First-principles data

| formula | space group | case | theory | remark | result | measured |
|---|---|---|---|---|---|---|
| TaPb2ScO6 | P4/mbm | - | r²SCAN | - | reciprocal of the direction-averaged inverse hole effective mass 0.729 mₑ; ΔE vs. I4/m order 17.54 meV/atom | - |
| GaNbO2 | R-3m | - | r²SCAN | - | mass per unit volume 6.421 g/cm^3; average nearest-neighbor distance ⟨dNN⟩ 2.128 Å; a-axis lattice constant 2.901 Å; lattice constant c 20.73 Å; ⟨dNN⟩ (Nb site, 6-fold coordination) 2.119 Å | - |
| TiZr2SrBa2O9 | P-3m1 | - | SevenNet-0 (machine-learned potential) | - | lowest q = 0 optical phonon frequency ν_opt (minus sign if imaginary) -88.55 cm^-1 | - |
| S (elemental sulfur) | I4/mmm | - | HSE06+D3(BJ) | - | calculated band gap 0.00 eV | S (orthorhombic, Fddd): band gap = 2.6 eV |
| Ti6In2N | P-3m1 | - | PET-OMAD-S (machine-learned potential) | - | cell volume per atom 15.8 Å³/atom | - |
| RuNiSmGe2 | I-4m2 | - | PBEsol+U | - | density of electronic states g(E) within roughly 0.2 eV on either side of the Fermi level 0.543 states/eV per atom; spin polarization near the Fermi level 25.51 %; largest on-site spin moment 5.645 μ_B | - |
| Ni5B2 | Cmmm | - | r²SCAN | - | magnetization M 0.25 μB per atom | - |
| FeRuSrP2 | I-4m2 | - | PET-OMat-S (machine-learned potential) | without LO-TO splitting | top zone-centre optical mode 411 cm^-1 | - |
| Cu3Pt | P4/nmm | - | r²SCAN | - | a-axis lattice constant 2.723 Å; lattice constant c 13.50 Å; mass per unit volume 12.80 g/cm^3; average nearest-neighbor distance ⟨dNN⟩ 2.519 Å; shortest Pt–neighbor distance in the first coordination shell 2.622 Å; longest Pt bond length in the first coordination shell 2.827 Å | - |
| Al3AuNb2 | R-3m | keeping the Nb2NiAl3 lattice | GGA-PBEsol | - | elastic stiffness c44 143.6 GPa; Poisson's ratio (Voigt–Reuss–Hill average) 0.246; isotropic aggregate VP 6.892 km/s; shear sound speed (polycrystalline) 3.998 km/s; elastic Debye temperature θD 540.0 K | - |
| Ga2Mn2S5 | P-3m1 | magnetic moments reversed on every other (11-20) plane | HSE | - | magnetization M 0.00 μB per atom | - |
| Co4TaTi3Si4 | Pmm2 | - | GGA-PBEsol | - | cell volume per atom 12.7 Å³/atom | - |